Calculated properties

At the r2SCAN+rVV10 level, a PtIn$_2$ (110)/AlP (110) stack shows a shortest distance across of 2.48 Å and an interface dipole of -0.358 eV.